formula  space group  case  theory  formation energy [eV]
TaSi2C3  P3m1, #156  neutral tantalum-on-silicon antisite defect (site 4 of 4), 48-atom cell, from the pure elements  PBEsol  0.74
K2PO3F (potassium monofluorophosphate)  Pnma, #62  neutral potassium vacancy (7-fold site), 28-atom cell, from the pure elements  SevenNet-0 (machine-learned potential)  4.22